Relaxed structures from a DFT study of SiH3 adsorbed on Si-terminated tetragonal MoSi2(112) precovered with 6.5 CH3 per nm²

They can include metastable forms and reference structures, such as a clean host or a free molecule. Learned potentials proposed many of the starting structures, and made any amorphous part.

A slab (C8H27Mo24Si61), relaxed in rev-vdW-DF2 with the first 48 atoms held:
120
Lattice="12.8556 0 0 -3.222 9.6417 0 0 0 25" pbc="T T F"
Si 3.178 3.18 6
Si 9.606 3.18 6
Si -0.039 6.394 6
Si 6.389 6.394 6
Si 3.172 9.608 6
Si 9.6 9.608 6
Si 5.609 2.397 6.673
Si 12.036 2.397 6.673
Si 2.392 5.611 6.673
Si 8.82 5.611 6.673
Si -0.825 8.825 6.673
Si 5.603 8.825 6.673
Mo 1.581 1.583 7.321
Mo 8.009 1.583 7.321
Mo 4.793 4.797 7.321
Mo 11.22 4.797 7.321
Mo 1.576 8.011 7.321
Mo 8.004 8.011 7.321
Si 3.982 0.769 7.968
Si 10.41 0.769 7.968
Si 0.765 3.983 7.968
Si 7.193 3.983 7.968
Si 3.977 7.197 7.968
Si 10.404 7.197 7.968
Si 3.196 3.199 8.641
Si 9.624 3.199 8.641
Si -0.02 6.413 8.641
Si 6.407 6.413 8.641
Si 3.191 9.627 8.641
Si 9.619 9.627 8.641
Mo 5.597 2.385 9.289
Mo 12.024 2.385 9.289
Mo 2.38 5.599 9.289
Mo 8.808 5.599 9.289
Mo -0.836 8.813 9.289
Mo 5.591 8.813 9.289
Si 1.57 1.571 9.937
Si 7.997 1.571 9.937
Si 4.781 4.785 9.937
Si 11.209 4.785 9.937
Si 1.564 7.999 9.937
Si 7.992 7.999 9.937
Si 4 0.787 10.609
Si 10.428 0.787 10.609
Si 0.784 4.001 10.609
Si 7.212 4.001 10.609
Si 3.995 7.215 10.609
Si 10.423 7.215 10.609
Mo -0.021 6.418 11.246
Mo 6.409 6.405 11.232
Mo 9.598 9.626 11.208
Mo 3.197 3.19 11.252
Mo 9.63 3.191 11.333
Mo 3.205 9.627 11.252
Si 5.62 2.397 11.882
Si 2.396 5.612 11.86
Si 5.625 8.828 11.888
Si -0.853 8.855 11.885
Si 12.01 2.378 11.954
Si 8.802 5.632 12.009
Si -1.565 4.79 12.633
Si 1.641 1.54 12.656
Si 8.027 1.558 12.699
Si 8.08 8.056 12.686
Si 4.749 4.787 12.767
Si 1.569 8.007 12.76
Mo 4.029 0.788 13.108
Mo 0.831 4.011 13.1
Mo 3.988 7.205 13.099
Mo -2.351 7.261 13.139
Mo 10.461 0.746 13.247
Mo 7.148 3.99 13.171
Si 6.393 6.385 13.739
Si 3.192 3.136 13.831
Si 0.01 6.339 13.82
Si 3.207 9.564 13.819
Si 9.483 3.422 13.943
Si -0.063 1.887 14.378
Si 5.69 2.317 14.508
Si 2.528 5.571 14.467
Si 5.736 8.605 14.497
Si -0.602 8.762 14.474
Si 9.388 9.135 14.508
Si 10.115 5.585 14.905
H 10.212 1.052 15.207
C 9.809 2.118 15.324
Si 7.427 4.712 15.569
H 8.546 5.867 15.682
H 8.833 1.942 15.798
H 10.497 2.557 16.058
C 0.191 2.348 16.228
H 1.27 2.205 16.414
C 5.519 2.182 16.409
H -0.039 3.407 16.399
H 6.364 5.407 16.404
C 2.569 5.604 16.373
C 5.499 8.593 16.395
C -0.338 8.758 16.368
C 9.003 8.821 16.362
H 8.6 7.801 16.461
H 0.748 8.685 16.543
H 4.766 1.417 16.645
H 8.039 3.809 16.616
H -0.864 5.388 16.592
C 10.893 5.378 16.637
H 4.587 8.02 16.617
H 3.608 5.461 16.713
H 2.227 6.589 16.731
H 2.543 0.072 16.798
H 1.937 4.822 16.818
H 8.26 9.517 16.774
H 5.379 9.607 16.806
H -0.368 1.734 16.948
H 6.473 1.895 16.879
H 5.197 3.139 16.85
H -0.839 7.931 16.887
H 6.347 8.109 16.898
H -2.943 8.886 16.976
H 10.561 4.46 17.142
H 10.57 6.234 17.25

A slab (C8H27Mo24Si61), relaxed in rev-vdW-DF2 with the first 48 atoms held:
120
Lattice="12.8556 0 0 -3.222 9.6417 0 0 0 25" pbc="T T F"
Si 3.178 3.18 6
Si 9.606 3.18 6
Si -0.039 6.394 6
Si 6.389 6.394 6
Si 3.172 9.608 6
Si 9.6 9.608 6
Si 5.609 2.397 6.673
Si 12.036 2.397 6.673
Si 2.392 5.611 6.673
Si 8.82 5.611 6.673
Si -0.825 8.825 6.673
Si 5.603 8.825 6.673
Mo 1.581 1.583 7.321
Mo 8.009 1.583 7.321
Mo 4.793 4.797 7.321
Mo 11.22 4.797 7.321
Mo 1.576 8.011 7.321
Mo 8.004 8.011 7.321
Si 3.982 0.769 7.968
Si 10.41 0.769 7.968
Si 0.765 3.983 7.968
Si 7.193 3.983 7.968
Si 3.977 7.197 7.968
Si 10.404 7.197 7.968
Si 3.196 3.199 8.641
Si 9.624 3.199 8.641
Si -0.02 6.413 8.641
Si 6.407 6.413 8.641
Si 3.191 9.627 8.641
Si 9.619 9.627 8.641
Mo 5.597 2.385 9.289
Mo 12.024 2.385 9.289
Mo 2.38 5.599 9.289
Mo 8.808 5.599 9.289
Mo -0.836 8.813 9.289
Mo 5.591 8.813 9.289
Si 1.57 1.571 9.937
Si 7.997 1.571 9.937
Si 4.781 4.785 9.937
Si 11.209 4.785 9.937
Si 1.564 7.999 9.937
Si 7.992 7.999 9.937
Si 4 0.787 10.609
Si 10.428 0.787 10.609
Si 0.784 4.001 10.609
Si 7.212 4.001 10.609
Si 3.995 7.215 10.609
Si 10.423 7.215 10.609
Mo 3.194 3.197 11.211
Mo -0.011 6.415 11.243
Mo 9.626 3.172 11.265
Mo 6.397 6.424 11.254
Mo 3.191 9.614 11.28
Mo 9.606 9.623 11.267
Si 5.523 8.911 11.848
Si 5.577 2.419 11.906
Si 12.053 2.366 11.9
Si 2.399 5.579 11.911
Si 8.795 5.587 11.89
Si -0.806 8.832 11.886
Si 8.208 7.963 12.537
Si 4.822 4.83 12.581
Si 1.628 1.643 12.737
Si 11.218 4.769 12.724
Si 1.555 7.992 12.729
Si 8.001 1.581 12.81
Mo 3.995 0.803 13.111
Mo 0.787 4.01 13.112
Mo -2.387 7.181 13.111
Mo 7.205 4.017 13.156
Mo 4.006 7.151 13.22
Mo 10.477 0.787 13.266
Si 6.26 0.089 13.827
Si 9.569 3.18 13.82
Si -0.044 6.354 13.808
Si -3.17 9.589 13.843
Si 6.347 8.051 13.879
Si 5.509 2.519 14.521
Si 11.915 2.756 14.514
Si 2.984 2.922 14.469
Si 2.527 5.386 14.484
Si 8.926 5.601 14.491
Si -0.76 8.806 14.514
Si 6.049 5.81 14.56
H 3.86 7.562 15.232
C 3.575 8.665 15.309
Si 10.209 0.28 15.817
H 2.674 8.625 15.942
H 4.391 9.139 15.868
H 1.568 1.769 16.176
C 2.495 2.356 16.238
H 6.476 8.543 16.234
C 2.115 5.764 16.326
C 5.888 2.216 16.384
C -1.015 3.068 16.401
C 5.663 5.695 16.422
C 9.085 5.68 16.391
H 1.682 6.773 16.395
C -0.747 8.599 16.423
H 9.209 1.148 16.542
H 6.983 2.16 16.5
H -0.775 4.137 16.528
H 4.849 4.972 16.567
H 10.16 5.692 16.628
H 11.46 0.297 16.651
H 5.45 1.272 16.742
H 3.273 1.718 16.674
H 1.349 5.056 16.671
H -1.015 7.568 16.693
H 10.852 2.874 16.84
H 8.649 6.618 16.771
H 5.345 6.666 16.83
H 0.249 8.827 16.835
H 2.325 3.202 16.919
H 8.619 4.824 16.901
H -1.471 9.28 16.894
H -0.268 2.485 16.955
H 5.521 3.029 17.025
H 6.533 5.346 16.991
H 2.978 5.717 17.005

A slab (C8H27Mo24Si61), relaxed in rev-vdW-DF2 with the first 48 atoms held:
120
Lattice="12.8556 0 0 -3.222 9.6417 0 0 0 25" pbc="T T F"
Si 3.178 3.18 6
Si 9.606 3.18 6
Si -0.039 6.394 6
Si 6.389 6.394 6
Si 3.172 9.608 6
Si 9.6 9.608 6
Si 5.609 2.397 6.673
Si 12.036 2.397 6.673
Si 2.392 5.611 6.673
Si 8.82 5.611 6.673
Si -0.825 8.825 6.673
Si 5.603 8.825 6.673
Mo 1.581 1.583 7.321
Mo 8.009 1.583 7.321
Mo 4.793 4.797 7.321
Mo 11.22 4.797 7.321
Mo 1.576 8.011 7.321
Mo 8.004 8.011 7.321
Si 3.982 0.769 7.968
Si 10.41 0.769 7.968
Si 0.765 3.983 7.968
Si 7.193 3.983 7.968
Si 3.977 7.197 7.968
Si 10.404 7.197 7.968
Si 3.196 3.199 8.641
Si 9.624 3.199 8.641
Si -0.02 6.413 8.641
Si 6.407 6.413 8.641
Si 3.191 9.627 8.641
Si 9.619 9.627 8.641
Mo 5.597 2.385 9.289
Mo 12.024 2.385 9.289
Mo 2.38 5.599 9.289
Mo 8.808 5.599 9.289
Mo -0.836 8.813 9.289
Mo 5.591 8.813 9.289
Si 1.57 1.571 9.937
Si 7.997 1.571 9.937
Si 4.781 4.785 9.937
Si 11.209 4.785 9.937
Si 1.564 7.999 9.937
Si 7.992 7.999 9.937
Si 4 0.787 10.609
Si 10.428 0.787 10.609
Si 0.784 4.001 10.609
Si 7.212 4.001 10.609
Si 3.995 7.215 10.609
Si 10.423 7.215 10.609
Mo 3.201 9.628 11.25
Mo 12.83 0 11.27
Mo 3.188 3.203 11.264
Mo 9.621 3.193 11.299
Mo -0.021 6.378 11.287
Mo 6.438 6.417 11.294
Si 5.63 2.394 11.866
Si 11.951 2.451 11.851
Si 2.373 5.601 11.891
Si -0.837 8.821 11.904
Si 5.607 8.821 11.872
Si 8.815 5.618 11.995
Si 1.78 1.533 12.524
Si -1.566 4.775 12.633
Si 7.989 1.565 12.673
Si 4.748 4.773 12.729
Si 1.577 7.998 12.707
Si 8.065 8.051 12.665
Mo 4.056 0.776 13.114
Mo 7.159 3.962 13.146
Mo -2.371 7.244 13.146
Mo 3.974 7.211 13.075
Mo 10.397 0.721 13.227
Mo 0.833 3.983 13.269
Si 6.246 6.475 13.78
Si 3.173 9.551 13.822
Si -0.1 1.566 13.864
Si 3.237 3.094 13.859
Si 9.479 3.324 13.881
Si 0.029 6.346 13.862
Si 5.72 2.282 14.487
Si 2.777 5.466 14.503
Si -0.458 8.657 14.509
Si 5.443 8.836 14.504
Si 9.322 8.978 14.591
Si 10.138 5.476 14.733
H 7.321 4.432 15.16
H 10.279 1.071 15.252
C 9.83 2.111 15.332
C 6.946 5.51 15.259
H 7.79 6.055 15.708
H 8.86 1.941 15.822
Si 0.651 3.344 15.825
H 10.526 2.615 16.013
H 6.124 5.44 15.989
H 1.85 2.582 16.343
C 5.691 2.295 16.398
H -0.467 2.491 16.384
C 3.007 5.612 16.396
C -0.326 8.698 16.413
C 5.393 8.742 16.422
C 8.931 8.876 16.454
C 10.296 5.296 16.621
H 3.994 6.072 16.557
H 0.527 4.536 16.738
H 8.271 8.019 16.659
H 4.347 8.612 16.739
H 0.749 8.692 16.662
H 11.661 0.144 16.827
H 4.997 1.529 16.772
H 6.695 2.096 16.807
H 5.357 3.276 16.773
H 2.248 6.304 16.796
H 5.965 7.87 16.775
H -0.754 9.633 16.806
H -1.547 4.957 16.89
H -0.807 7.837 16.9
H 5.802 9.631 16.921
H 9.572 4.572 17.026
H 2.95 4.669 16.956
H 9.861 8.734 17.024
H 10.127 6.273 17.097

A slab (C8H27Mo24Si61), relaxed in rev-vdW-DF2 with the first 48 atoms held:
120
Lattice="12.8556 0 0 -3.222 9.6417 0 0 0 25" pbc="T T F"
Si 3.178 3.18 6
Si 9.606 3.18 6
Si -0.039 6.394 6
Si 6.389 6.394 6
Si 3.172 9.608 6
Si 9.6 9.608 6
Si 5.609 2.397 6.673
Si 12.036 2.397 6.673
Si 2.392 5.611 6.673
Si 8.82 5.611 6.673
Si -0.825 8.825 6.673
Si 5.603 8.825 6.673
Mo 1.581 1.583 7.321
Mo 8.009 1.583 7.321
Mo 4.793 4.797 7.321
Mo 11.22 4.797 7.321
Mo 1.576 8.011 7.321
Mo 8.004 8.011 7.321
Si 3.982 0.769 7.968
Si 10.41 0.769 7.968
Si 0.765 3.983 7.968
Si 7.193 3.983 7.968
Si 3.977 7.197 7.968
Si 10.404 7.197 7.968
Si 3.196 3.199 8.641
Si 9.624 3.199 8.641
Si -0.02 6.413 8.641
Si 6.407 6.413 8.641
Si 3.191 9.627 8.641
Si 9.619 9.627 8.641
Mo 5.597 2.385 9.289
Mo 12.024 2.385 9.289
Mo 2.38 5.599 9.289
Mo 8.808 5.599 9.289
Mo -0.836 8.813 9.289
Mo 5.591 8.813 9.289
Si 1.57 1.571 9.937
Si 7.997 1.571 9.937
Si 4.781 4.785 9.937
Si 11.209 4.785 9.937
Si 1.564 7.999 9.937
Si 7.992 7.999 9.937
Si 4 0.787 10.609
Si 10.428 0.787 10.609
Si 0.784 4.001 10.609
Si 7.212 4.001 10.609
Si 3.995 7.215 10.609
Si 10.423 7.215 10.609
Mo 3.204 3.203 11.245
Mo 9.611 9.597 11.219
Mo 9.62 3.205 11.257
Mo -0.038 6.411 11.255
Mo 6.416 6.406 11.293
Mo 3.2 9.639 11.254
Si 8.739 5.708 11.848
Si 12.01 2.337 11.926
Si 5.61 2.394 11.879
Si 2.41 5.616 11.871
Si -0.854 8.795 11.923
Si 5.612 8.842 11.898
Si -1.415 4.722 12.519
Si 8.044 1.62 12.642
Si 1.575 1.565 12.667
Si 4.765 4.785 12.741
Si 8.063 8.066 12.738
Si 1.543 8.017 12.802
Mo 3.986 0.799 13.089
Mo 0.851 3.97 13.115
Mo 3.971 7.229 13.085
Mo 10.429 0.792 13.185
Mo 7.193 3.945 13.208
Mo -2.376 7.203 13.294
Si 3.173 3.175 13.815
Si 9.561 4.808 13.831
Si -0.003 6.323 13.835
Si 6.246 6.543 13.815
Si 3.148 9.617 13.813
Si -0.474 2.155 14.482
Si 5.545 2.361 14.494
Si 2.361 5.767 14.499
Si -1.114 9.314 14.475
Si 9.255 9.287 14.509
Si 9.29 2.607 14.576
Si 5.457 8.932 14.557
H 7.103 4.367 15.191
C 6.831 5.477 15.278
H 7.692 5.925 15.794
Si 10.69 6.339 15.795
H -1.481 5.005 15.921
H 5.958 5.442 15.952
H 8.195 7.945 16.322
C 8.686 8.926 16.3
C -0.637 9.584 16.308
H 2.818 1.015 16.401
C 5.426 2.431 16.409
C -0.238 2.479 16.355
C 2.402 5.694 16.404
C 8.959 2.59 16.453
C 5.305 8.681 16.457
H 0.291 9.023 16.51
H 11.17 0.032 16.615
H 0.84 2.37 16.561
H -0.519 3.519 16.574
H 9.441 6.107 16.616
H 8.123 1.92 16.695
H 4.421 2.768 16.706
H 3.404 5.389 16.747
H -1.355 7.19 16.726
H 4.255 8.455 16.697
H 5.576 1.421 16.824
H 8.719 3.599 16.82
H 1.656 4.994 16.806
H 2.198 6.7 16.807
H 5.918 7.827 16.782
H 6.163 3.106 16.865
H 12.064 1.809 17.024
H 9.852 2.236 16.99
H 9.503 8.906 17.036
H 5.624 9.558 17.035
H -1.387 9.309 17.059

A slab (C8H27Mo24Si61), relaxed in rev-vdW-DF2 with the first 48 atoms held:
120
Lattice="12.8556 0 0 -3.222 9.6417 0 0 0 25" pbc="T T F"
Si 3.178 3.18 6
Si 9.606 3.18 6
Si -0.039 6.394 6
Si 6.389 6.394 6
Si 3.172 9.608 6
Si 9.6 9.608 6
Si 5.609 2.397 6.673
Si 12.036 2.397 6.673
Si 2.392 5.611 6.673
Si 8.82 5.611 6.673
Si -0.825 8.825 6.673
Si 5.603 8.825 6.673
Mo 1.581 1.583 7.321
Mo 8.009 1.583 7.321
Mo 4.793 4.797 7.321
Mo 11.22 4.797 7.321
Mo 1.576 8.011 7.321
Mo 8.004 8.011 7.321
Si 3.982 0.769 7.968
Si 10.41 0.769 7.968
Si 0.765 3.983 7.968
Si 7.193 3.983 7.968
Si 3.977 7.197 7.968
Si 10.404 7.197 7.968
Si 3.196 3.199 8.641
Si 9.624 3.199 8.641
Si -0.02 6.413 8.641
Si 6.407 6.413 8.641
Si 3.191 9.627 8.641
Si 9.619 9.627 8.641
Mo 5.597 2.385 9.289
Mo 12.024 2.385 9.289
Mo 2.38 5.599 9.289
Mo 8.808 5.599 9.289
Mo -0.836 8.813 9.289
Mo 5.591 8.813 9.289
Si 1.57 1.571 9.937
Si 7.997 1.571 9.937
Si 4.781 4.785 9.937
Si 11.209 4.785 9.937
Si 1.564 7.999 9.937
Si 7.992 7.999 9.937
Si 4 0.787 10.609
Si 10.428 0.787 10.609
Si 0.784 4.001 10.609
Si 7.212 4.001 10.609
Si 3.995 7.215 10.609
Si 10.423 7.215 10.609
Mo 12.848 0.002 11.249
Mo 3.165 3.197 11.197
Mo 3.187 9.629 11.244
Mo 9.617 3.203 11.265
Mo 0.01 6.402 11.297
Mo 6.416 6.376 11.262
Si 5.479 2.473 11.841
Si -0.792 2.397 11.891
Si 8.815 5.609 11.881
Si -0.823 8.833 11.88
Si 5.58 8.816 11.897
Si 2.39 5.594 11.973
Si 8.146 1.539 12.572
Si 1.62 1.639 12.654
Si 4.859 4.758 12.682
Si 11.219 4.777 12.721
Si 1.639 8.047 12.701
Si 8 7.998 12.761
Mo 3.966 0.785 13.142
Mo 10.457 0.774 13.111
Mo 4.054 7.218 13.117
Mo 10.408 7.22 13.072
Mo 0.788 3.97 13.237
Mo 7.27 3.999 13.257
Si 9.663 3.118 13.845
Si 6.443 6.361 13.824
Si -0.161 6.549 13.809
Si 9.628 9.581 13.806
Si 6.179 1.724 13.94
Si 3.23 5.126 14.448
Si 12.077 2.285 14.513
Si 2.935 2.744 14.47
Si 9.143 5.514 14.495
Si 5.86 8.695 14.501
Si -0.918 8.902 14.531
Si 2.942 9.062 14.516
H 0.655 4.388 15.253
C 0.301 5.474 15.319
Si 6.781 3.544 15.803
H -0.647 5.387 15.874
H 1.051 5.973 15.946
H 5.529 2.772 16.186
H 1.89 1.493 16.338
C 2.486 2.412 16.307
C 3.473 5.519 16.312
C 11.87 2.28 16.416
C 9.278 5.663 16.395
C -1.005 8.673 16.442
C 6.029 8.72 16.403
C 2.451 9.002 16.36
H 7.859 2.749 16.499
H 4.548 5.36 16.501
H 3.255 6.573 16.52
H 1.735 8.189 16.55
H 6.602 4.778 16.648
H 10.242 6.138 16.628
H 7.106 8.679 16.64
H 5.205 0.309 16.66
H 10.901 1.819 16.656
H -0.737 7.639 16.708
H 8.856 0.024 16.807
H 1.893 3.207 16.777
H -0.969 3.296 16.84
H 8.483 6.337 16.756
H -2.038 8.845 16.786
H -0.189 1.697 16.901
H 3.396 2.252 16.907
H 9.2 4.712 16.939
H 5.524 7.874 16.891
H 2.912 4.884 17.009
H 3.336 8.837 16.992
H -0.334 9.346 16.988

A slab (C8H24Mo24Si60), relaxed in rev-vdW-DF2 with the first 48 atoms held:
116
Lattice="12.8556 0 0 -3.222 9.6417 0 0 0 25" pbc="T T F"
Si 3.178 3.18 6
Si 9.606 3.18 6
Si -0.039 6.394 6
Si 6.389 6.394 6
Si 3.172 9.608 6
Si 9.6 9.608 6
Si 5.609 2.397 6.673
Si 12.036 2.397 6.673
Si 2.392 5.611 6.673
Si 8.82 5.611 6.673
Si -0.825 8.825 6.673
Si 5.603 8.825 6.673
Mo 1.581 1.583 7.321
Mo 8.009 1.583 7.321
Mo 4.793 4.797 7.321
Mo 11.22 4.797 7.321
Mo 1.576 8.011 7.321
Mo 8.004 8.011 7.321
Si 3.982 0.769 7.968
Si 10.41 0.769 7.968
Si 0.765 3.983 7.968
Si 7.193 3.983 7.968
Si 3.977 7.197 7.968
Si 10.404 7.197 7.968
Si 3.196 3.199 8.641
Si 9.624 3.199 8.641
Si -0.02 6.413 8.641
Si 6.407 6.413 8.641
Si 3.191 9.627 8.641
Si 9.619 9.627 8.641
Mo 5.597 2.385 9.289
Mo 12.024 2.385 9.289
Mo 2.38 5.599 9.289
Mo 8.808 5.599 9.289
Mo -0.836 8.813 9.289
Mo 5.591 8.813 9.289
Si 1.57 1.571 9.937
Si 7.997 1.571 9.937
Si 4.781 4.785 9.937
Si 11.209 4.785 9.937
Si 1.564 7.999 9.937
Si 7.992 7.999 9.937
Si 4 0.787 10.609
Si 10.428 0.787 10.609
Si 0.784 4.001 10.609
Si 7.212 4.001 10.609
Si 3.995 7.215 10.609
Si 10.423 7.215 10.609
Mo 9.6 9.624 11.212
Mo 3.198 3.188 11.251
Mo 9.641 3.183 11.282
Mo -0.027 6.418 11.253
Mo 6.414 6.427 11.256
Mo 3.201 9.632 11.253
Si 5.616 2.4 11.87
Si 2.399 5.611 11.865
Si 8.83 5.628 11.883
Si -0.862 8.838 11.899
Si 5.614 8.828 11.893
Si 12.017 2.389 11.95
Si 1.649 1.55 12.631
Si 8.001 1.569 12.712
Si 1.569 8.003 12.749
Si 8.047 8.07 12.653
Si 4.782 4.793 12.779
Si 11.236 4.793 12.797
Mo 4.027 0.786 13.127
Mo 0.835 4.012 13.099
Mo 7.198 4.011 13.091
Mo 3.992 7.21 13.108
Mo 10.427 7.239 13.143
Mo 10.444 0.757 13.243
Si 3.204 3.152 13.832
Si 9.482 3.311 13.825
Si -0.016 6.353 13.833
Si 6.423 6.383 13.819
Si 3.179 9.587 13.829
Si -0.019 1.937 14.404
Si 5.678 2.423 14.486
Si 2.487 5.624 14.484
Si 8.817 5.667 14.531
Si 5.607 8.71 14.507
Si -0.681 8.757 14.494
Si 9.373 9.199 14.47
H 10.284 1.156 15.273
C 9.893 2.225 15.341
H 8.924 2.112 15.855
H 10.602 2.746 15.996
C 0.211 2.437 16.25
H 8.134 8.039 16.252
C 8.876 8.846 16.287
H 1.301 2.401 16.422
C 5.658 2.429 16.396
H -0.11 3.479 16.4
C 8.877 5.37 16.427
C 2.55 5.637 16.389
C 5.422 8.705 16.419
C -0.482 8.779 16.396
H 0.599 8.745 16.611
H 8.296 4.473 16.689
H 9.926 5.218 16.732
H 3.586 5.45 16.715
H 2.259 6.638 16.749
H 4.361 8.556 16.666
H 2.343 0.073 16.82
H 11.622 0.061 16.784
H 4.888 1.751 16.795
H 6.64 2.117 16.786
H 5.459 3.452 16.755
H 1.887 4.887 16.844
H 5.992 7.866 16.847
H -0.971 7.923 16.884
H 9.722 8.509 16.902
H 5.769 9.632 16.898
H -0.278 1.79 16.991
H 8.485 6.218 17.005
